First-principles data

| Formula | Space group | Functional | Volume [Å³ per atom] |
|---|---|---|---|
| hexagonal hafnium diphosphide | P6/mmm, no. 191 | PBEsol | 16 |
| Pb4ZnSe2Te3 | R3m | GFN1-xTB (tight binding) | 28 |